Calculated properties

[r2SCAN meta-GGA] B_W in a-W64B20N16, mean of the per-site values (remark: not checked against measurements; a learned potential made the glass; sites were chosen for an easy hop of the host's atom): barrier to hop into a neighbouring W vacancy = 0.81 eV
[RPBE on r2SCAN geometries] Sb_W in a-W39Si23N38, mean of the per-site values (remark: not checked against measurements; a learned potential made the glass; some hops end in hardly any well; sites were chosen for an easy hop of the host's atom): barrier to hop into a neighbouring W vacancy = 1.40 eV
[PBEsol on r2SCAN geometries] Sb on W's site in amorphous Ta40W35Si25, mean over sites (remark: not checked against measurements; a learned potential made the glass; some hops end in hardly any well; only 1 site gave a value; sites were chosen for an easy hop of the host's atom): barrier to hop into a neighbouring W vacancy = 0.89 eV, activation energy of the vacancy hop relative to W's own (barrier difference less binding) = -2.11 eV
[r2SCAN meta-GGA] Be_W in a-W36Si14N50, mean of the per-site values (remark: not checked against measurements; a learned potential made the glass; other atoms move most in some hops; sites were chosen for an easy hop of the host's atom): barrier to hop into a neighbouring W vacancy = 0.83 eV